orthorhombic NaSi₂N₃ [Cmc2₁] by HSE => calculated direct band gap 5.89 eV